DFT results

Q: What does WC give for Hf3Si3N8 in Pm (remark: doubtful)?
A: The hole effective mass mh* harmonically averaged over directions is 1.462 m₀.